{"compound": "bare RuAl(110) surface", "system": "surface Ru atom (bonded to 6 Al and 4 Ru, and to Br of the adsorbate; 0.1 Å above the adsorbate-free surface's top heavy atom; one of 2 alike) beside reacted HBr (split into Br (on Al and Ru) and H (on Ru)), adsorption density 1.00 nm⁻²", "method": "PBEsol ΔSCF on r2SCAN+rVV10 geometries", "remark": "its lab check passed, but had no case like this; other products may be lower", "XPS chemical shift of Ru 3d5/2 from the substrate component [eV]": 0.03}